Compound  Space group  Functional  Result
Y6Ag16Al7  Fm-3m  r²SCAN  bare intraband plasma frequency ħω_p 2.12 eV; first (lowest) plasmon energy 11.02 eV; −ε_1/ε_2 at 633 nm 0.78; absorptance averaged over the solar spectrum in the opaque limit 35 %; luminous transmittance T_lum for a 10 nm thin film 34 %; avg. Im ε_inter for λ from 800 to 2500 nm 54
orthorhombic Ca2Fe2O5  No. 69  r2SCAN+U shifted to the HSE06 gap  index of refraction for a-polarized light (589 nm) 2.12; refractive index along the b axis at 589 nm 2.03; n (E ∥ c, λ = 589 nm) 2.13
monoclinic Ba6BiI5  No. 12  r2SCAN+rVV10  I 5p PDOS per atom integrated over occupied states 5.7; occupied I 5p band center relative to the Fermi level -5.68 eV
double perovskite Ca2CoWO6  -  r2SCAN+U  mean Bader atomic volume of calcium 11.3 Å3; mean Bader atomic volume of cobalt 9.0 Å3; mean Bader atomic volume of tungsten 8.4 Å3; mean Bader atomic volume of oxygen 12.7 Å3
monoclinic Rb3Mg2PaO6  No. 12  r²SCAN  ΔE(VB1–VB2) 0.20 eV
Pd15Bi4Sb  P4/mmm  r²SCAN  ε_2 at 0.5 eV excluding the intraband (Drude) term 42; ε_2 at 0.75 eV excluding the intraband (Drude) term 22; ε_2 at 1 eV excluding the intraband (Drude) term 22; ε_2 at 1.25 eV excluding the intraband (Drude) term 19; ε_2 at 1.5 eV excluding the intraband (Drude) term 28; ε_2 at 2 eV excluding the intraband (Drude) term 34
trigonal NaLiTeCl6  No. 163  r2SCAN with spin–orbit coupling  SOC-induced valence-band spin splitting 0.00 meV; VB spin-splitting coefficient α 0.00 eV Å; SOC-induced conduction-band spin splitting 0.00 meV; conduction-band spin-splitting coefficient α 0.00 eV Å
tetragonal FeCoPd2P2  No. 115  r²SCAN  mean atomic volume 12.5 Å³/atom
monoclinic AgAl(SeO4)2  No. 12  r²SCAN  m*_DOS (electrons) 0.47 m_0; conduction band effective density of states N_c at 300 K 8.2e+18 per cm³; splitting between the lowest and second-lowest conduction bands 1.47 eV; hole effective mass 6.6 m_0; valence band DOS mass 12 m_0; effective density of states for holes at T = 300 K 1.1e+21 per cm³
monoclinic Sn4Te2SeS  No. 10  r2SCAN+rVV10  reflectance at a wavelength of 450 nm 68 %; reflectance at a wavelength of 550 nm 68 %; reflectance at a wavelength of 633 nm 70 %; reflectance at a wavelength of 650 nm 69 %
triclinic K2NaH2IO6·4H2O  No. 2  r2SCAN+rVV10  Bader partial charge averaged over K sites 0.88 e; Bader partial charge averaged over Na sites 0.89 e; Bader partial charge averaged over H sites 0.63 e; Bader partial charge averaged over I sites 3.64 e; Bader partial charge averaged over O sites -1.26 e
tetragonal Mg5Au4Bi  No. 123  r²SCAN  calculated band-gap energy 0.00 eV